Computed values

formula; symmetry; system; theory; remark; added thermal resistivity at 300 K [m K/kW]
beta-Si3N4; P63/m; C on Si's site, charge -2, C relaxed off the site, no free-carrier scattering, 1e20 defects/cm³, averaged over directions; r2SCAN + T-matrix and Boltzmann transport; "this method missed its lab check on dopants that give free carriers; the defect's scattering is probably a little low; this method makes the pure crystal's conductivity far too high"; 3.9